RPBE ΔSCF on r2SCAN+rVV10 geometries gives a Si atom (in BrSi; bonded to Br, and to 4 Co of the surface) of reacted SiBr4 (split into BrSi (on Co) and 3 × Br (on Co)) on clean Co(0001) (coverage 1.19 per nm²) (remark: not checked against measurements; other products may be lower) a core-level Si 2p3/2 binding-energy shift (relative to Si bonded to 4 Br in gaseous SiBr4, after adding the adsorbate-free surface's work function) of -4.93 eV. r2SCAN ΔSCF on r2SCAN+rVV10 geometries gives a Si atom (in SiH3; bonded to 3 H, and to N of the surface) of reacted SiH3Cl (split into SiH3 (on N and Ti) and Cl (on Ti)) on bare TiN (100) substrate (coverage 0.86 per nm²) (remark: not checked against measurements; other products may be lower) a core-level Si 2p3/2 binding-energy shift (relative to Si bonded to 3 H and Cl in gaseous SiH3Cl, after adding the adsorbate-free surface's work function) of -3.65 eV, an initial-state part of the Si 2p3/2 shift (relative to Si bonded to 3 H and Cl in gaseous SiH3Cl, after adding the adsorbate-free surface's work function) of -0.82 eV and a final-state (screening) part of the Si 2p3/2 shift (relative to Si bonded to 3 H and Cl in gaseous SiH3Cl, after adding the adsorbate-free surface's work function) of -2.83 eV.